With binary-encounter-Bethe (BEB) theory on Hartree-Fock orbitals with an ωB97M-V threshold, we obtain for gaseous FeF(CO)4 (name: tetracarbonylfluoroiron) (remark: not checked against measurements; its ionization threshold is unsure) a total electron-impact ionization cross section at 10 eV of 0.209 Å², a total electron-impact ionization cross section at 12 eV of 0.430 Å², a total electron-impact ionization cross section at 15 eV of 0.792 Å² and a total electron-impact ionization cross section at 20 eV of 2.20 Å².
With binary-encounter-Bethe (BEB) theory on Hartree-Fock orbitals with an ωB97M-V threshold, we obtain for gaseous MnMe(CO)4 (name: tetracarbonyl(methyl)manganese) (remark: not checked against measurements) a total electron-impact ionization cross section at 10 eV of 0.167 Å².